{"formula": "Ca3AlGa2Si2TaO14", "sg": "C2, no. 5", "xc": "PBE0", "shear modulus (VRH average) [GPa]": 42.16, "polycrystalline Young's modulus (Hill) [GPa]": 112.1, "highest Γ-point phonon frequency of the simulation cell [1/cm]": 1008, "Poisson's ratio (Hill)": 0.329, "longitudinal sound velocity vl (polycrystalline) [km s⁻¹]": 6.126, "transverse sound velocity vt of the polycrystalline aggregate [km s⁻¹]": 3.091}